| crystal | case | theory | remark | result |
|---|---|---|---|---|
| Si36O75H6 model of amorphous SiO2 with a 1:6 OH-to-Si ratio | one Ne atom | transition-state theory on rev-vdW-DF2 on r²SCAN+rVV10 geometries | not checked against measurements; the glass is a bond-switching model; uncertain by an order of magnitude or more; a real film may be far more permeable; in some cells the top is approximate, as no saddle converged | lg P at 25 °C (permeability P in mol/(m·s·Pa), dilute permeant, median over 5 cells) -22.2; lg P at 200 °C (permeability P in mol/(m·s·Pa), dilute permeant, median over 5 cells) -19.1; lg P at 400 °C (permeability P in mol/(m·s·Pa), dilute permeant, median over 5 cells) -17.5 |
| glassy MgSiO3 | one H2 molecule, at one cell's bottleneck, in a ring of 2 Mg, 3 Si and 5 O atoms, centred 1.98 Å from the nearest atom of the undisturbed glass, closest contact H to O 1.96 Å | transition-state theory on r²SCAN+rVV10 | not checked against measurements; a learned potential made the glass; bonds of the glass change; uncertain by an order of magnitude or more; a real film may be far more permeable | decadic logarithm of the gas permeability coefficient in mol·m⁻¹·s⁻¹·Pa⁻¹ for that cell at infinite dilution and 25 °C -31.9; decadic logarithm of the gas permeability coefficient in mol·m⁻¹·s⁻¹·Pa⁻¹ for that cell at infinite dilution and 200 °C -25.2; decadic logarithm of the gas permeability coefficient in mol·m⁻¹·s⁻¹·Pa⁻¹ for that cell at infinite dilution and 400 °C -21.7; decadic logarithm of the gas permeability coefficient in mol·m⁻¹·s⁻¹·Pa⁻¹ for that cell at infinite dilution and 900 °C -18.2 |
| hydrogenated amorphous SiCN with 39 atomic percent hydrogen (simulated as Si36N22C28H54) | one He atom | transition-state theory on r²SCAN+rVV10 | not checked against measurements; the glass is a bond-switching model; uncertain by an order of magnitude or more; a real film may be far more permeable | lg P at 25 °C (permeability P in mol/(m·s·Pa), dilute permeant, median over 5 cells) -15.3; lg P at 200 °C (permeability P in mol/(m·s·Pa), dilute permeant, median over 5 cells) -14.4; lg P at 400 °C (permeability P in mol/(m·s·Pa), dilute permeant, median over 5 cells) -13.9 |
| Si28B6P4O75 model of BPSG with three B and two P for every 14 Si | one HCl molecule, at one cell's bottleneck, in a ring of 5 Si, 1 B, 1 P and 7 O atoms, centred 2.17 Å from the nearest atom of the undisturbed glass, closest contact H to O 1.82 Å | transition-state theory on r²SCAN+rVV10 | not checked against measurements; the glass is a bond-switching model; may hold only below about 10^4 Pa; for the intact gas, which may also react with the glass; uncertain by an order of magnitude or more; a real film may be far more permeable | decadic logarithm of the gas permeability coefficient in mol·m⁻¹·s⁻¹·Pa⁻¹ for that cell at infinite dilution and 25 °C -32.2 |
| regular-density glassy SiO2 (structure created by bond switching) | one CO molecule | transition-state theory on r²SCAN+rVV10 | not checked against measurements; the glass is a bond-switching model; uncertain by an order of magnitude or more; a real film may be far more permeable | lg P at 25 °C (permeability P in mol/(m·s·Pa), dilute permeant, median over 5 cells) -27.2; lg P at 200 °C (permeability P in mol/(m·s·Pa), dilute permeant, median over 5 cells) -22.9; lg P at 400 °C (permeability P in mol/(m·s·Pa), dilute permeant, median over 5 cells) -20.7; lg P at 900 °C (permeability P in mol/(m·s·Pa), dilute permeant, median over 5 cells) -18.4 |
| SiBCN glass (H atomic fraction 8%, model stoichiometry Si28B24N54C8H10) | one HF molecule | transition-state theory on PBE0-D3(BJ) on r²SCAN+rVV10 geometries | not checked against measurements; the glass is a bond-switching model; for the intact gas, which may also react with the glass; may be too low, as a cell with no path isn't counted; uncertain by an order of magnitude or more; a real film may be far more permeable; in some cells the gas reacts beyond the saddle | lg P at 200 °C (permeability P in mol/(m·s·Pa), dilute permeant, median over 3 cells) -14.1; lg P at 400 °C (permeability P in mol/(m·s·Pa), dilute permeant, median over 3 cells) -14.2 |
| organosilicate glass (SiCOH) with CH3/Si = 2/3 (Si27C18O45H54 model) | one CO2 molecule, at one cell's bottleneck, centred 1.68 Å from the nearest atom of the undisturbed glass, closest contact O to H 2.33 Å | transition-state theory on r²SCAN+rVV10 | not checked against measurements; the glass is a bond-switching model; uncertain by an order of magnitude or more; a real film may be far more permeable | decadic logarithm of the gas permeability coefficient in mol·m⁻¹·s⁻¹·Pa⁻¹ for that cell at infinite dilution and 25 °C -16.3; decadic logarithm of the gas permeability coefficient in mol·m⁻¹·s⁻¹·Pa⁻¹ for that cell at infinite dilution and 200 °C -15.7; decadic logarithm of the gas permeability coefficient in mol·m⁻¹·s⁻¹·Pa⁻¹ for that cell at infinite dilution and 400 °C -15.3 |
| SiOCN glass (H atomic fraction 11%, model stoichiometry Si40O40N18C10H14) | one NO molecule, at one cell's bottleneck, in a ring of 10 Si, 2 C, 2 N and 6 O atoms, centred 2.16 Å from the nearest atom of the undisturbed glass, closest contact N to O 2.30 Å | transition-state theory on r²SCAN+rVV10 | not checked against measurements; the glass is a bond-switching model; the search can miss sites where the gas takes an electron or reacts; may hold only below about 10^5 Pa; uncertain by an order of magnitude or more; a real film may be far more permeable | decadic logarithm of the gas permeability coefficient in mol·m⁻¹·s⁻¹·Pa⁻¹ for that cell at infinite dilution and 25 °C -22.6 |
| borosilicate glass with four B to 15 Si (modelled as Si30B8O72) | one Ar atom, at one cell's bottleneck, in a ring of 7 Si, 1 B and 8 O atoms, centred 1.94 Å from the nearest atom of the undisturbed glass, closest contact Ar to O 2.65 Å | transition-state theory on r²SCAN+rVV10 | not checked against measurements; the glass is a bond-switching model; may hold only below about 10^5 Pa; uncertain by an order of magnitude or more; a real film may be far more permeable | decadic logarithm of the gas permeability coefficient in mol·m⁻¹·s⁻¹·Pa⁻¹ for that cell at infinite dilution and 25 °C -36.7 |
| non-crystalline sp² BN | one NH3 molecule, at one cell's bottleneck, in a ring of 8 B and 8 N atoms, centred 1.71 Å from the nearest atom of the undisturbed glass, closest contact H to B 1.95 Å | transition-state theory on r²SCAN+rVV10 | not checked against measurements; the glass is a bond-switching model; for the intact gas, which may also react with the glass; a lower path may be missing; uncertain by an order of magnitude or more; a real film may be far more permeable | decadic logarithm of the gas permeability coefficient in mol·m⁻¹·s⁻¹·Pa⁻¹ for that cell at infinite dilution and 200 °C -42.8; decadic logarithm of the gas permeability coefficient in mol·m⁻¹·s⁻¹·Pa⁻¹ for that cell at infinite dilution and 400 °C -34.8 |
| hydrogenated amorphous silicon-carbon alloy (a-SiC:H) with 42 at.% H (model composition Si40C44H60) | one H2 molecule, at one cell's bottleneck, in a ring of 9 Si and 9 C atoms, centred 1.65 Å from the nearest atom of the undisturbed glass, closest contact H to H 1.85 Å | transition-state theory on r²SCAN+rVV10 | not checked against measurements; the glass is a bond-switching model; uncertain by an order of magnitude or more; a real film may be far more permeable | decadic logarithm of the gas permeability coefficient in mol·m⁻¹·s⁻¹·Pa⁻¹ for that cell at infinite dilution and 25 °C -28.2; decadic logarithm of the gas permeability coefficient in mol·m⁻¹·s⁻¹·Pa⁻¹ for that cell at infinite dilution and 200 °C -22.6; decadic logarithm of the gas permeability coefficient in mol·m⁻¹·s⁻¹·Pa⁻¹ for that cell at infinite dilution and 400 °C -19.8 |
| fluorosilicate glass (SiOF) with 7% F (modelled as Si36F8O68) | one HF molecule, at one cell's bottleneck, in a ring of 6 Si and 6 O atoms, centred 2.26 Å from the nearest atom of the undisturbed glass, closest contact H to O 1.56 Å | transition-state theory on r²SCAN+rVV10 | not checked against measurements; the glass is a bond-switching model; uncertain by an order of magnitude or more; a real film may be far more permeable | decadic logarithm of the gas permeability coefficient in mol·m⁻¹·s⁻¹·Pa⁻¹ for that cell at infinite dilution and 200 °C -15.9; decadic logarithm of the gas permeability coefficient in mol·m⁻¹·s⁻¹·Pa⁻¹ for that cell at infinite dilution and 400 °C -15.6; decadic logarithm of the gas permeability coefficient in mol·m⁻¹·s⁻¹·Pa⁻¹ for that cell at infinite dilution and 900 °C -15.2 |
| glassy Al2SiO5 | one H2O molecule, at one cell's bottleneck, in a ring of 4 Al, 2 Si and 6 O atoms, centred 1.54 Å from the nearest atom of the undisturbed glass, closest contact H to O 1.48 Å | transition-state theory on r²SCAN+rVV10 | not checked against measurements; a learned potential made the glass; bonds of the glass change; for the intact gas, which may also react with the glass; a lower path may be missing; uncertain by an order of magnitude or more; a real film may be far more permeable | decadic logarithm of the gas permeability coefficient in mol·m⁻¹·s⁻¹·Pa⁻¹ for that cell at infinite dilution and 200 °C -21.9; decadic logarithm of the gas permeability coefficient in mol·m⁻¹·s⁻¹·Pa⁻¹ for that cell at infinite dilution and 400 °C -20.2; decadic logarithm of the gas permeability coefficient in mol·m⁻¹·s⁻¹·Pa⁻¹ for that cell at infinite dilution and 900 °C -18.3 |
| glassy Ta2O5 | one H2O molecule, at one cell's bottleneck, in a ring of 5 Ta and 5 O atoms, centred 1.7 Å from the nearest atom of the undisturbed glass, closest contact H to O 1.77 Å | transition-state theory on r²SCAN+rVV10 | not checked against measurements; a learned potential made the glass; may hold only below about 10^-4 Pa; for the intact gas, which may also react with the glass; a lower path may be missing; uncertain by an order of magnitude or more; a real film may be far more permeable | decadic logarithm of the gas permeability coefficient in mol·m⁻¹·s⁻¹·Pa⁻¹ for that cell at infinite dilution and 25 °C -34.3 |
| hydrogen-containing amorphous carbon (36 at.% H, cell formula C96H54) | one triplet O2 molecule | transition-state theory on r²SCAN on r²SCAN+rVV10 geometries | not checked against measurements; the glass is a bond-switching model; the search can miss sites where the gas takes an electron or reacts; may hold only below about 10^5 Pa; uncertain by an order of magnitude or more; a real film may be far more permeable; in some cells a lower path may be missing, or another electronic state may be lower, or the top is approximate, as no saddle converged | lg P at 25 °C (permeability P in mol/(m·s·Pa), dilute permeant, median over 5 cells) -42.1 |
| glassy Si3N4 | one H2 molecule, at one cell's bottleneck, centred 1.38 Å from the nearest atom of the undisturbed glass, closest contact H to N 1.92 Å | transition-state theory on r²SCAN+rVV10 | not checked against measurements; a learned potential made the glass; for the intact gas, which may also react with the glass; the gas reacts beyond the saddle; uncertain by an order of magnitude or more; a real film may be far more permeable | decadic logarithm of the gas permeability coefficient in mol·m⁻¹·s⁻¹·Pa⁻¹ for that cell at infinite dilution and 25 °C -62.1; decadic logarithm of the gas permeability coefficient in mol·m⁻¹·s⁻¹·Pa⁻¹ for that cell at infinite dilution and 200 °C -44.2; decadic logarithm of the gas permeability coefficient in mol·m⁻¹·s⁻¹·Pa⁻¹ for that cell at infinite dilution and 400 °C -35.2; decadic logarithm of the gas permeability coefficient in mol·m⁻¹·s⁻¹·Pa⁻¹ for that cell at infinite dilution and 900 °C -26.0 |